formula  theory  remark  D(0 K) [eV]
the gas-phase dissociation Mo(OH)3⁺ → Mo(OH)2⁺ + OH  ωB97M-V//ωB97X-D3(BJ)  not checked against measurements; a ground state's spin is unsure  3.99
unimolecular decomposition of isolated Ga(NH₃)⁺ to NH₃ and Ga⁺  ωB97M-V//ωB97X-D3(BJ)  not checked against measurements  1.31